{"formula": "WMo3S8", "sg": "Pmm2", "case": "Sb substituting for Mo (site 3 of 3), 1 in 6", "xc": "r2SCAN+rVV10", "remark": "doubtful: it includes the strain energy of another functional's geometry", "substitution energy E_sub [eV]": 5.87}
{"formula": "Co2VSi6", "sg": "P-3m1", "case": "In atom occupying a Si lattice site (next to 1 Co, 3 Si and 3 V), 1/24 substitution", "xc": "LDA", "remark": "doubtful: it includes the strain energy of another functional's geometry", "substitution energy E_sub [eV]": 1.32}